First-principles data

[r²SCAN+rVV10//rev-vdW-DF2] N2O* → N2* + O* on Cp-precovered Ru(0001) (1.9 Cp/nm²), surface cell area 1.59 nm² (remark: the same calculation in rev-vdW-DF2 missed its lab check on clean surfaces' barriers; the clean surface's value is doubtful; the clean surface's cell may differ in width): coverage-induced shift of the transition-state energy from its clean-surface value, both relative to the gas phase = -0.11 eV
[rev-vdW-DF2] decomposition of surface-bound HCOOH to surface-bound HCOO and H on Mo(321) with 5.4 coadsorbed I atoms per nm², surface cell area 1.11 nm² (remark: this method missed its lab check on clean surfaces' barriers): coverage-induced shift of the transition-state energy from its clean-surface value, both relative to the gas phase = 0.95 eV